{"compound": "reaction of H3PO4 with TiF3–OTi(OH)3 (model compound for TiO2) that cleaves the Ti–O linkage in aqueous solution", "system": "extra explicit waters: 3, etchant: 1 M, path: new group binds to the metal first", "method": "r2SCAN-D4/SMD//B3LYP-D4", "remark": "this method missed its lab check; the change with temperature is unreliable; the metal has fewer neighbors than in many solids, so may react far more easily than its film; the metal may hold too few waters; ωB97M-V's barriers on metals are below measured ones; forms with a further bridge, which can be much lower, were left out", "log10 of the Eyring rate per bond in s⁻¹ (80 °C, 1 mol/L of etchant)": 6.0, "log10 of the Eyring rate per bond in s⁻¹ (160 °C, 1 mol/L of etchant)": 7.1}
{"compound": "cleavage of the aluminum-nitrogen (Al-N) bond of the AlN model cluster AlCl2(H2O)-NHAl(OH)2(H2O) by H2O2 in water, the O-O bond of H2O2 remaining whole", "system": "extra explicit waters: 3, etchant: 1 M, path: new group binds to the metal first", "method": "LC-ωPBE-D3(BJ)/SMD//B3LYP-D4", "remark": "this method missed its lab check; the change with temperature is unreliable; the metal has fewer neighbors than in many solids, so may react far more easily than its film; the metal may hold too few waters; ωB97M-V's barriers on metals are below measured ones; forms with a further bridge, which can be much lower, were left out", "log10 of the Eyring rate per bond in s⁻¹ (80 °C, 1 mol/L of etchant)": 0.2}
{"compound": "aqueous-phase reaction of HF2⁻ with Si(SiH3)(OH)2-SiH3 (Si cluster model) that breaks the Si-Si bond", "system": "1 M etchant, no further explicit water, associative path", "method": "DLPNO-CCSD(T)/CBS//B3LYP-D4 plus ωB97M-V/SMD solvation", "remark": "this method missed its lab check; the change with temperature is unreliable; with so few waters the barrier may be far off", "log10 of the Eyring rate per bond in s⁻¹ (80 °C, 1 mol/L of etchant)": 7.3}
{"compound": "aqueous cleavage of the Si-O bond of Si(OH)2-O in the ring Si(OH)2O(SiH2O)2 (a cluster model of strained SiO2) by OH⁻ with N(CH3)4⁺", "system": "associative route in 1 M pre-associated etchant with 3 extra explicit solvent waters", "method": "r2SCAN-D4/SMD//B3LYP-D4", "remark": "this method missed its lab check; the change with temperature is unreliable", "log10 of the Eyring rate per bond in s⁻¹ (80 °C, 1 mol/L of preassociated etchant)": 4.7}
{"compound": "Al–As bond cleavage in Al(OH)2(H2O)-AsH2 (a cluster model of AlAs) by OH⁻ in aqueous solution", "system": "with 3 extra water molecules treated explicitly, 1 mol L⁻¹ etchant, via hydrolysis", "method": "PBE0-D3(BJ)/SMD//B3LYP-D4", "remark": "this method missed its lab check; the change with temperature is unreliable; the metal has fewer neighbors than in many solids, so may react far more easily than its film; the metal may hold too few waters; ωB97M-V's barriers on metals are below measured ones", "log10 of the Eyring rate per bond in s⁻¹ (80 °C, 1 mol/L of etchant)": 9.2}
{"compound": "cleavage of Hf-O in Hf(OH)3-OTi(OH)3 (cluster model for doped/mixed HfO2) by HCl, in water", "system": "with 3 extra waters treated explicitly, 1 mol L⁻¹ preassembled etchant, metal first coordinates the incoming group", "method": "ωB97M-V/C-PCM//B3LYP-D4", "remark": "this method missed its lab check; the change with temperature is unreliable; the metal has fewer neighbors than in many solids, so may react far more easily than its film; the metal may hold too few waters; ωB97M-V's barriers on metals are below measured ones; forms with a further bridge, which can be much lower, were left out", "log10 of the Eyring rate per bond in s⁻¹ (80 °C, 1 mol/L of preassociated etchant)": 2.9}
{"compound": "combined attack of H3PO4(aq) and H3O⁺(aq) that cleaves the Si–N bond in silicon nitride modeled as the cluster Si(NHSiH3)(NH2)2-NH2", "system": "associative route in 1 M pre-associated etchant with 3 extra explicit solvent waters", "method": "PBE0-D3(BJ)/SMD//B3LYP-D4", "remark": "this method missed its lab check; the change with temperature is unreliable; ωB97M-V's Si-N barriers are far below those from measured etch rates", "log10 of the Eyring rate per bond in s⁻¹ (80 °C, 1 mol/L of preassociated etchant)": 7.0, "log10 of the Eyring rate per bond in s⁻¹ (160 °C, 1 mol/L of preassociated etchant)": 8.3}
{"compound": "the aqueous cleavage of the Si-H bond of Si(OH)-H on an edge of a ten-atom cage cut from silicon and capped with H, as on a (100) face (a cluster model of silicon) by OH⁻ with N(CH3)4⁺", "system": "3 further explicit waters, etchant at 1 mol/L, its parts already together, associative path", "method": "LC-ωPBE-D3(BJ)/SMD//B3LYP-D4", "remark": "this method missed its lab check; the change with temperature is unreliable", "log10 of the Eyring rate per bond in s⁻¹ (80 °C, 1 mol/L of preassociated etchant)": 5.4}
{"compound": "Ge-O bond breaking by H2O in the water-solvated Ge(OH)3-OGe(OH)3 cluster model of GeO2", "system": "pure water, 4 explicit water molecules added, via the associative pathway", "method": "r2SCAN-D4/SMD//B3LYP-D4", "remark": "this method missed its lab check; the change with temperature is unreliable", "log10 of the Eyring rate per bond in s⁻¹ (80 °C, in pure water)": 6.1, "log10 of the Eyring rate per bond in s⁻¹ (160 °C, in pure water)": 5.0}
{"compound": "the aqueous cleavage of the Ge-H bond of Ge(GeH3)3-H (a cluster model of germanium) by F⁻ with NH4⁺", "system": "3 further explicit waters, etchant at 1 mol/L, its parts already together, direct path with no adduct", "method": "r2SCAN-D4/SMD//B3LYP-D4", "remark": "this method missed its lab check; the change with temperature is unreliable; ωB97M-V's barriers for Ge and SiGe are far above those from measured etch rates", "log10 of the Eyring rate per bond in s⁻¹ (80 °C, 1 mol/L of preassociated etchant)": -8.4}
{"compound": "aqueous cleavage of the Si-C bond of SiF3-CH2NH2 (a cluster model of a low-k film, as made or after a plasma) by HF2⁻", "system": "microsolvated by 3 extra waters, 1 mol/L etchant, associative route", "method": "DLPNO-CCSD(T)/CBS//B3LYP-D4 plus ωB97M-V/SMD solvation", "remark": "this method missed its lab check; the change with temperature is unreliable", "log10 of the Eyring rate per bond in s⁻¹ (80 °C, 1 mol/L of etchant)": -5.3}
{"compound": "H2PO4⁻-mediated Si–N bond breaking in the Si(NHSiH3)(NH2)2-NHSiH3 cluster model of silicon nitride in water", "system": "microsolvated by 3 extra waters, 1 mol/L etchant, associative route", "method": "r2SCAN-D4/SMD//B3LYP-D4", "remark": "this method missed its lab check; the change with temperature is unreliable; ωB97M-V's Si-N barriers are far below those from measured etch rates", "log10 of the Eyring rate per bond in s⁻¹ (80 °C, 1 mol/L of etchant)": 6.9, "log10 of the Eyring rate per bond in s⁻¹ (160 °C, 1 mol/L of etchant)": 6.1}
{"compound": "SiF3–NHCH3 + H2O (aqueous Si–N cleavage assisted by H3PO4, SiCN cluster model)", "system": "microsolvated by 3 extra waters, 1 mol/L etchant, associative route", "method": "ωB97M-V/C-PCM//B3LYP-D4", "remark": "this method missed its lab check; the change with temperature is unreliable; ωB97M-V's Si-N barriers are far below those from measured etch rates", "log10 of the Eyring rate per bond in s⁻¹ (80 °C, 1 mol/L of etchant)": 5.7, "log10 of the Eyring rate per bond in s⁻¹ (160 °C, 1 mol/L of etchant)": 5.4}
{"compound": "aqueous Si-N acid hydrolysis of SiF3-N(SiH3)2 (SiN cluster model) with H3O⁺", "system": "1 M etchant, no further explicit water, associative path", "method": "r2SCAN-D4/SMD//B3LYP-D4", "remark": "this method missed its lab check; the change with temperature is unreliable; with so few waters the barrier may be far off; ωB97M-V's Si-N barriers are far below those from measured etch rates", "log10 of the Eyring rate per bond in s⁻¹ (80 °C, 1 mol/L of etchant)": -1.5, "log10 of the Eyring rate per bond in s⁻¹ (160 °C, 1 mol/L of etchant)": 0.0}
{"compound": "reaction of H3PO4 with In(OH)F(H2O)–OIn(OH)2(H2O) (model compound for In2O3) that cleaves the In–O linkage in aqueous solution", "system": "extra explicit waters: 3, etchant: 1 M, path: new group binds to the metal first", "method": "ωB97M-V/C-PCM//B3LYP-D4", "remark": "this method missed its lab check; the change with temperature is unreliable; the metal has fewer neighbors than in many solids, so may react far more easily than its film; the metal may hold too few waters; ωB97M-V's barriers on metals are below measured ones; forms with a further bridge, which can be much lower, were left out", "log10 of the Eyring rate per bond in s⁻¹ (80 °C, 1 mol/L of etchant)": 5.3, "log10 of the Eyring rate per bond in s⁻¹ (160 °C, 1 mol/L of etchant)": 6.5}
{"compound": "reaction of HF with TaO(OH)2–OTaO(OH)2 (model compound for Ta2O5) that cleaves the Ta–O linkage in aqueous solution", "system": "extra explicit waters: 4, etchant: 1 M, path: new group binds to the metal first", "method": "ωB97M-V/C-PCM//B3LYP-D4", "remark": "this method missed its lab check; the change with temperature is unreliable; the vibrations don't confirm a saddle; the metal has fewer neighbors than in many solids, so may react far more easily than its film; the metal may hold too few waters; ωB97M-V's barriers on metals are below measured ones; forms with a further bridge, which can be much lower, were left out", "log10 of the Eyring rate per bond in s⁻¹ (80 °C, 1 mol/L of etchant)": -0.3}
{"compound": "Si-Ge bond breaking by H2O in the water-solvated SiH2(GeH3)-GeH3 cluster model of SiGe", "system": "1 extra explicit H2O, pure water, direct path, no adduct", "method": "r2SCAN-D4/SMD//B3LYP-D4", "remark": "this method missed its lab check; the change with temperature is unreliable; ωB97M-V's barriers for Ge and SiGe are far above those from measured etch rates", "log10 of the Eyring rate per bond in s⁻¹ (80 °C, in pure water)": -8.4, "log10 of the Eyring rate per bond in s⁻¹ (160 °C, in pure water)": -5.7}
{"compound": "cleavage of the Si–O bond in Si(CH3)(OH)2-OSi(OH)3, a molecular model of low-k organosilicate glass, by the H2F3⁻ ion in water", "system": "microsolvated by 3 extra waters, 1 mol/L etchant, associative route", "method": "PBE0-D3(BJ)/SMD//B3LYP-D4", "remark": "this method missed its lab check; the change with temperature is unreliable", "log10 of the Eyring rate per bond in s⁻¹ (80 °C, 1 mol/L of etchant)": 1.9}
{"compound": "aqueous-phase HF2⁻ attack cleaving the Ti–N linkage of the Ti(OH)3-NHTi(OH)3 cluster representing an oxidized titanium nitride surface", "system": "extra explicit waters: 3, etchant: 1 M, path: new group binds to the metal first", "method": "r2SCAN-D4/SMD//B3LYP-D4", "remark": "this method missed its lab check; the change with temperature is unreliable; the metal has fewer neighbors than in many solids, so may react far more easily than its film; the metal may hold too few waters; ωB97M-V's barriers on metals are below measured ones; forms with a further bridge, which can be much lower, were left out", "log10 of the Eyring rate per bond in s⁻¹ (80 °C, 1 mol/L of etchant)": 11.5}
{"compound": "aqueous cleavage of the Si-O bond of SiF-O at a corner of the cube Si8O12, whose other corners bear H (a cluster model of SiO2) by OH⁻", "system": "microsolvated by 3 extra waters, 1 mol/L etchant, associative route", "method": "PBE0-D3(BJ)/SMD//B3LYP-D4", "remark": "this method missed its lab check; the change with temperature is unreliable", "log10 of the Eyring rate per bond in s⁻¹ (80 °C, 1 mol/L of etchant)": 2.4}
{"compound": "the aqueous oxidation of the Zn-S bond of Zn(OH)(H2O)2-SH (a cluster model of ZnS) by H2O2", "system": "3 further explicit waters, etchant at 1 mol/L, multistep oxidation", "method": "LC-ωPBE-D3(BJ)/SMD//B3LYP-D4", "remark": "this method missed its lab check; the change with temperature is unreliable; the metal has fewer neighbors than in many solids, so may react far more easily than its film; the metal may hold too few waters; ωB97M-V's barriers on metals are below measured ones", "log10 of the Eyring rate per bond in s⁻¹ (80 °C, 1 mol/L of etchant)": -11.3}
{"compound": "cleavage by aqueous H3PO4 of the Ge–N bond in a GeF3-NH2 cluster modeling the oxidized surface of germanium nitride", "system": "microsolvated by 3 extra waters, 1 mol/L etchant, associative route", "method": "ωB97M-V/C-PCM//B3LYP-D4", "remark": "this method missed its lab check; the change with temperature is unreliable", "log10 of the Eyring rate per bond in s⁻¹ (80 °C, 1 mol/L of etchant)": -1.4, "log10 of the Eyring rate per bond in s⁻¹ (160 °C, 1 mol/L of etchant)": 1.3}
{"compound": "cleavage of Hf–O in Hf(OH)3–OAl(OH)2(H2O) by OH⁻ (aq.), doped or mixed HfO2 cluster model", "system": "with 3 extra water molecules treated explicitly, 1 mol L⁻¹ etchant, via hydrolysis", "method": "ωB97M-V/SMD//B3LYP-D4", "remark": "this method missed its lab check; the metal has fewer neighbors than in many solids, so may react far more easily than its film; the metal may hold too few waters; ωB97M-V's barriers on metals are below measured ones; forms with a further bridge, which can be much lower, were left out", "log10 of the Eyring rate per bond in s⁻¹ (25 °C, 1 mol/L of etchant)": 5.2}
{"compound": "HF-aided water scission of the Si-O bond in Si(OH)3-OH, in the aqueous phase", "system": "microsolvated by 3 extra waters, 1 mol/L etchant, associative route", "method": "PBE0-D3(BJ)/SMD//B3LYP-D4", "remark": "this method missed its lab check; the change with temperature is unreliable", "log10 of the Eyring rate per bond in s⁻¹ (80 °C, 1 mol/L of etchant)": -0.5}
{"compound": "F⁻-mediated splitting of Si(GeH3)(OH)2-GeH3 (SiGe model cluster) at its Si–Ge bond under aqueous conditions", "system": "microsolvated with 1 extra H2O, 1 mol·L⁻¹ etchant, associative (via adduct)", "method": "ωB97M-V/C-PCM//B3LYP-D4", "remark": "this method missed its lab check; the change with temperature is unreliable; with so few waters the barrier may be far off; ωB97M-V's barriers for Ge and SiGe are far above those from measured etch rates", "log10 of the Eyring rate per bond in s⁻¹ (80 °C, 1 mol/L of etchant)": 9.2}
{"compound": "wet-etch step in which aqueous OH⁻ cleaves the Si-Si bond of SiH2-SiH2 in the SiH2(SiH2)4 ring representing amorphous silicon", "system": "microsolvated by 3 extra waters, 1 mol/L etchant, associative route", "method": "ωB97M-V/C-PCM//B3LYP-D4", "remark": "this method missed its lab check; the change with temperature is unreliable", "log10 of the Eyring rate per bond in s⁻¹ (80 °C, 1 mol/L of etchant)": 4.0}
{"compound": "oxidative attack of H2O2 on the Ga–Sb bond of the Ga(OH)2(H2O)–SbH2 cluster model of GaSb in water", "system": "stepwise oxidation mechanism, 3 additional explicit waters, etchant concentration 1 mol/L", "method": "LC-ωPBE-D3(BJ)/SMD//B3LYP-D4", "remark": "this method missed its lab check; B3LYP-D4 and ωB97M-V disagree, so the saddle may be misplaced; the metal has fewer neighbors than in many solids, so may react far more easily than its film; the metal may hold too few waters; ωB97M-V's barriers on metals are below measured ones", "log10 of the Eyring rate per bond in s⁻¹ (25 °C, 1 mol/L of etchant)": -9.8}
{"compound": "reaction of H3PO4 with Ga(OH)2(H2O)–PH2 (model compound for GaP) that cleaves the Ga–P linkage in aqueous solution", "system": "extra explicit waters: 4, etchant: 1 M, path: new group binds to the metal first", "method": "LC-ωPBE-D3(BJ)/SMD//B3LYP-D4", "remark": "this method missed its lab check; the change with temperature is unreliable; the metal has fewer neighbors than in many solids, so may react far more easily than its film; the metal may hold too few waters; ωB97M-V's barriers on metals are below measured ones", "log10 of the Eyring rate per bond in s⁻¹ (80 °C, 1 mol/L of etchant)": 4.6, "log10 of the Eyring rate per bond in s⁻¹ (160 °C, 1 mol/L of etchant)": 6.1}
{"compound": "rupture of the B–O bond of B(OH)2-OSi(OH)3 (a molecular model of borosilicate glass) by the HF2⁻ anion in water", "system": "1 M etchant, no further explicit water, associative path", "method": "ωB97M-V/C-PCM//B3LYP-D4", "remark": "this method missed its lab check; the change with temperature is unreliable; with so few waters the barrier may be far off", "log10 of the Eyring rate per bond in s⁻¹ (80 °C, 1 mol/L of etchant)": 4.5}
{"compound": "aqueous cleavage of the Si-N bond of SiCl(OH)2-NHSiH3 (a cluster model of nitride with leftover Cl) by HO2⁻ (keeping its O-O bond)", "system": "microsolvated by 3 extra waters, 1 mol/L etchant, associative route", "method": "r2SCAN-D4/SMD//B3LYP-D4", "remark": "this method missed its lab check; the change with temperature is unreliable; ωB97M-V's Si-N barriers are far below those from measured etch rates", "log10 of the Eyring rate per bond in s⁻¹ (80 °C, 1 mol/L of etchant)": 5.6}
{"compound": "the aqueous cleavage of the Ti-O bond of Ti(OH)F2-OTi(OH)3 (a cluster model of TiO2) by OH⁻", "system": "3 further explicit waters, etchant at 1 mol/L, hydrolysis", "method": "LC-ωPBE-D3(BJ)/SMD//B3LYP-D4", "remark": "this method missed its lab check; the change with temperature is unreliable; the metal has fewer neighbors than in many solids, so may react far more easily than its film; the metal may hold too few waters; ωB97M-V's barriers on metals are below measured ones; forms with a further bridge, which can be much lower, were left out", "log10 of the Eyring rate per bond in s⁻¹ (80 °C, 1 mol/L of etchant)": 7.3}
{"compound": "the aqueous cleavage of the Si-As bond of SiH2(OH)-AsH2 (a cluster model of arsenic-doped silicon) by OH⁻ with N(CH3)4⁺", "system": "3 further explicit waters, etchant at 1 mol/L, its parts already together, associative path", "method": "LC-ωPBE-D3(BJ)/SMD//B3LYP-D4", "remark": "this method missed its lab check; the change with temperature is unreliable", "log10 of the Eyring rate per bond in s⁻¹ (80 °C, 1 mol/L of preassociated etchant)": 3.6}